Simulation summary

## InGaZnO4 in a low-density amorphous state at 5.53 g/cm³, metal with a share of the trapped electrons at an O vacancy holding one H (charge -1; with two electrons trapped on metals)
r²SCAN results
remark: such values missed their lab check; a learned potential made the glass; some sites may ionize in a larger cell; some sites aren't minima in HSE06; some sites include a lasting rearrangement of the glass; most sites are probably less stable than at charge +1
⁶⁷Zn nuclear quadrupole coupling constant C_Q (mean absolute value, 10 sites with Zn in that position): 33.2 MHz
minimum magnitude of the ⁶⁷Zn quadrupolar coupling constant C_Q over 10 sites where that atom is Zn: 17.5 MHz
maximum magnitude of the ⁶⁷Zn quadrupolar coupling constant C_Q over 10 sites where that atom is Zn: 50.0 MHz
1σ scatter of absolute ⁶⁷Zn C_Q values over 10 sites occupied by Zn: 10.0 MHz